Simulation summary

When the (0001) surface of BaPb3 (R-3m) (5.7-Å-thick slab) is calculated with DFT-PBEsol, the mean distance to the closest neighbouring atom is 3.302 Å, the film thickness (nucleus to nucleus) is 3.581 Å and the separation of the closest pair of atoms is 3.180 Å.
When the (001) surface of orthorhombic PtSi (Pnma) (11.8 Å film) is calculated with DFT-PBEsol, the mean distance to the closest neighbouring atom is 2.405 Å, the film thickness (nucleus to nucleus) is 10.80 Å and the separation of the closest pair of atoms is 2.368 Å.
We ran DFT (LDA) on the (11-20) surface of WMo2C3 (P-6m2) (4.3-Å-thick slab) and found that its mean distance to the closest neighbouring atom is 2.055 Å, its film thickness (nucleus to nucleus) is 2.677 Å and its separation of the closest pair of atoms is 2.012 Å.
When the (110) surface of zincblende ZnS (F-43m) (5.7-Å-thick slab) is calculated with DFT (r2SCAN), the mean distance to the closest neighbouring atom is 2.275 Å, the film thickness (nucleus to nucleus) is 4.040 Å and the separation of the closest pair of atoms is 2.252 Å.
When the (11-20) surface of CuCrSe2 (R3m) (3.7 Å film) is calculated with DFT-PBEsol, the mean distance to the closest neighbouring atom is 2.350 Å, the film thickness (nucleus to nucleus) is 2.402 Å and the separation of the closest pair of atoms is 2.339 Å.
We ran DFT-PBE on the (010) surface of LaTaO4 (Cmc21) (22.5-Å-thick slab) and found that its mean distance to the closest neighbouring atom is 2.037 Å, its film thickness (nucleus to nucleus) is 20.70 Å and its separation of the closest pair of atoms is 1.881 Å.
When the (010) surface of ZnAsS (Pnma) (7.4-Å-thick slab) is calculated with DFT (r2SCAN), the mean distance to the closest neighbouring atom is 2.313 Å, the film thickness (nucleus to nucleus) is 5.768 Å and the separation of the closest pair of atoms is 2.275 Å.
We ran DFT-PBEsol on the (100) surface of FeCoB2 (Pmn21) (4.5-Å-thick slab) and found that its mean distance to the closest neighbouring atom is 1.930 Å, its film thickness (nucleus to nucleus) is 2.942 Å and its separation of the closest pair of atoms is 1.798 Å.
When the (11-20) surface of TaInS2 (P-6m2) (5.0-Å-thick slab) is calculated with DFT-PBE, the mean distance to the closest neighbouring atom is 2.543 Å, the film thickness (nucleus to nucleus) is 3.617 Å and the separation of the closest pair of atoms is 2.369 Å.
When the (100) surface of HfTiGe2Si2 (C2) (4.4-Å-thick slab) is calculated with DFT-PBEsol, the mean distance to the closest neighbouring atom is 2.543 Å, the film thickness (nucleus to nucleus) is 2.905 Å and the separation of the closest pair of atoms is 2.505 Å.
We ran DFT-PBEsol on the (010) surface of Ga3As2Sb (Imm2) (6.2-Å-thick slab) and found that its mean distance to the closest neighbouring atom is 2.487 Å, its film thickness (nucleus to nucleus) is 4.583 Å and its separation of the closest pair of atoms is 2.456 Å.
When the (11-20) surface of InGaAsBi (R3m) (8.8-Å-thick slab) is calculated with DFT-PBEsol, the mean distance to the closest neighbouring atom is 2.561 Å, the film thickness (nucleus to nucleus) is 7.443 Å and the separation of the closest pair of atoms is 2.424 Å.
When the (001) surface of marcasite LiO2 (Pnnm) (5.3-Å-thick slab) is calculated with DFT-PBE, the mean distance to the closest neighbouring atom is 1.548 Å, the film thickness (nucleus to nucleus) is 3.692 Å and the separation of the closest pair of atoms is 1.334 Å.
When the (100) surface of Ru4Cu3Al3 (C2/m) (21.8-Å-thick slab) is calculated with DFT (r2SCAN), the mean distance to the closest neighbouring atom is 2.507 Å, the film thickness (nucleus to nucleus) is 20.34 Å and the separation of the closest pair of atoms is 2.439 Å.
When the (100) surface of ordered Ga0.8Al0.2P (I-4m2) (7.8-Å-thick slab) is calculated with DFT-PBE, the mean distance to the closest neighbouring atom is 2.355 Å, the film thickness (nucleus to nucleus) is 6.312 Å and the separation of the closest pair of atoms is 2.336 Å.
We ran DFT-PBE on a (111)-oriented slab of Ni3Fe (~10 Å thick, outermost Ni replaced by Pd) and found that its mean distance to the closest neighbouring atom is 2.481 Å, its geometric thickness (center to center of the outermost atoms) is 8.624 Å and its nearest-neighbour separation between a substitutional atom and the host film is 2.523 Å.
When the (10-10) surface of MoRe (R-3m) (6.4-Å-thick slab) is calculated with DFT-PBE, the mean distance to the closest neighbouring atom is 2.607 Å, the film thickness (nucleus to nucleus) is 5.327 Å and the separation of the closest pair of atoms is 2.571 Å.
We ran DFT-PBE on a (11-20) film of MoN (about 7 Å thick, with Nb for the outermost Mo) and found that its mean distance to the closest neighbouring atom is 2.127 Å, its geometric thickness (center to center of the outermost atoms) is 5.650 Å and its nearest-neighbour separation between a substitutional atom and the host film is 2.074 Å.
We ran DFT-PBEsol on the (110) surface of PtNiGeSi (Pmc21) (9.1-Å-thick slab) and found that its mean distance to the closest neighbouring atom is 2.329 Å, its film thickness (nucleus to nucleus) is 8.099 Å and its separation of the closest pair of atoms is 2.256 Å.
When the (0001) surface of TaGe2 (P6222) (9.0 Å film) is calculated with DFT-PBEsol, the mean distance to the closest neighbouring atom is 2.601 Å, the film thickness (nucleus to nucleus) is 7.101 Å and the separation of the closest pair of atoms is 2.553 Å.
When the (11-20) surface of HfOTe (P3m1) (8.8-Å-thick slab) is calculated with DFT-PBEsol, the mean distance to the closest neighbouring atom is 2.231 Å, the film thickness (nucleus to nucleus) is 9.082 Å and the separation of the closest pair of atoms is 1.917 Å.
When the (111) surface of LuGa3 (Pm-3m) (4.8-Å-thick slab) is calculated with DFT (r2SCAN), the mean distance to the closest neighbouring atom is 2.663 Å, the film thickness (nucleus to nucleus) is 2.563 Å and the separation of the closest pair of atoms is 2.610 Å.
We ran DFT-PBEsol on the (11-20) surface of HfTiC (R3m) (6.3-Å-thick slab) and found that its mean distance to the closest neighbouring atom is 2.080 Å, its film thickness (nucleus to nucleus) is 4.753 Å and its separation of the closest pair of atoms is 2.002 Å.
When the (11-20) surface of AgAl (P-6m2) (5.9-Å-thick slab) is calculated with DFT-PBE, the mean distance to the closest neighbouring atom is 2.674 Å, the film thickness (nucleus to nucleus) is 4.178 Å and the separation of the closest pair of atoms is 2.670 Å.
We ran DFT-PBE on the (001) surface of fcc In (16.8-Å-thick slab) and found that its mean distance to the closest neighbouring atom is 3.365 Å, its film thickness (nucleus to nucleus) is 14.21 Å and its separation of the closest pair of atoms is 3.362 Å.
We ran PBE+D3(BJ) on a freestanding sheet of HfTe2 (P-3m1) (4L) and found that its mean distance to the closest neighbouring atom is 2.872 Å, its geometric thickness (center to center of the outermost atoms) is 23.41 Å and its average interlayer distance d is 6.599 Å.
We ran DFT-PBEsol on the (100) surface of Fe2CoNi (Pmma) (7.0-Å-thick slab) and found that its mean distance to the closest neighbouring atom is 2.441 Å, its film thickness (nucleus to nucleus) is 5.256 Å and its separation of the closest pair of atoms is 2.431 Å.
We ran DFT (r2SCAN) on the (100) surface of Ag2S (P43212) (4.5 Å film) and found that its mean distance to the closest neighbouring atom is 2.489 Å, its film thickness (nucleus to nucleus) is 2.741 Å and its separation of the closest pair of atoms is 2.480 Å.
When the (110) surface of MnFe2Co (P4mm) (7.9-Å-thick slab) is calculated with DFT-PBEsol, the mean distance to the closest neighbouring atom is 2.371 Å, the film thickness (nucleus to nucleus) is 6.008 Å and the separation of the closest pair of atoms is 2.323 Å.
We ran DFT-PBEsol on the (110) surface of B19 TiAu martensite (6.1-Å-thick slab) and found that its mean distance to the closest neighbouring atom is 2.683 Å, its film thickness (nucleus to nucleus) is 4.711 Å and its separation of the closest pair of atoms is 2.635 Å.
We ran DFT (r2SCAN) on the (010) surface of PtCu2 (P21/m) (4.0-Å-thick slab) and found that its mean distance to the closest neighbouring atom is 2.519 Å, its film thickness (nucleus to nucleus) is 2.619 Å and its separation of the closest pair of atoms is 2.467 Å.
When the (100) surface of orthorhombic ZnSiN2 (7.9-Å-thick slab) is calculated with DFT (r2SCAN), the mean distance to the closest neighbouring atom is 1.743 Å, the film thickness (nucleus to nucleus) is 6.338 Å and the separation of the closest pair of atoms is 1.637 Å.